Q: What does hybrid DFT (HSE06) give for a Si dangling bond (backed by three C) with added SH near the interface of SiO2 on the polar faces of 4H-SiC (model 3) (4H-SiC(0001) Si-face/SiO2, interface no. 1, 0.7 Å on the semiconductor side) (remark: one site in one model; shallow levels aren't counted; a lower structure may be missing; its depth differs with its charge)?
A: The stable charge state q for all Fermi levels in the 4H-SiC gap is 0.00 e.